DFT results

Crystal, Space group, Functional, Calculated direct QP gap (G₀W₀+SOC) [eV], Calculated minimum direct gap minus fundamental gap from G0W0 with spin-orbit coupling [eV]
LiNbO2, P6_3/mmc, G₀W₀@r²SCAN (with r²SCAN's spin-orbit coupling added), 2.38, 0.00